Calculated properties

formula & case & functional & remark & result \\
\hline
amorphous In-Zn oxide (In:Zn = 2:1) & 24 Zn atoms, defect-free, quenched sample 6 & r2SCAN with semicore states & such values missed their lab check; a learned potential made the glass & mean absolute C_Q(⁶⁷Zn) (all sites) 22.6 MHz; site-averaged magnitude of the ⁶⁷Zn NMR quadrupolar coupling C_Q (19 sites with 4 O in the first coordination shell) 22.1 MHz; site-averaged magnitude of the ⁶⁷Zn NMR quadrupolar coupling C_Q (4 sites with 5 O in the first coordination shell) 18.0 MHz \\
amorphous oxide with a metal composition of In:Ga:Zn = 2:3:1 & 12 Zn atoms, defect-free, quenched sample 3 & LAK on r2SCAN geometries & such values missed their lab check; a learned potential made the glass & mean absolute C_Q(⁶⁷Zn) (all sites) 22.9 MHz; site-averaged magnitude of the ⁶⁷Zn NMR quadrupolar coupling C_Q (6 sites with 4 O in the first coordination shell) 22.0 MHz; site-averaged magnitude of the ⁶⁷Zn NMR quadrupolar coupling C_Q (5 sites with 5 O in the first coordination shell) 18.8 MHz \\
amorphous oxide with a metal composition of In:Ga:Zn = 10:1:1 & 6 Zn atoms, defect-free, quenched sample 6 & LAK on r2SCAN geometries & such values missed their lab check; a learned potential made the glass & mean absolute C_Q(⁶⁷Zn) (all sites) 19.0 MHz; site-averaged magnitude of the ⁶⁷Zn NMR quadrupolar coupling C_Q (4 sites with 4 O in the first coordination shell) 20.1 MHz \\
amorphous oxide with a metal composition of In:Ga:Zn = 1:3:2 & 24 Zn atoms, defect-free, quenched sample 8 & LAK on r2SCAN geometries & such values missed their lab check; a learned potential made the glass & mean absolute C_Q(⁶⁷Zn) (all sites) 20.8 MHz; site-averaged magnitude of the ⁶⁷Zn NMR quadrupolar coupling C_Q (19 sites with 4 O in the first coordination shell) 18.8 MHz; site-averaged magnitude of the ⁶⁷Zn NMR quadrupolar coupling C_Q (3 sites with 5 O in the first coordination shell) 16.2 MHz \\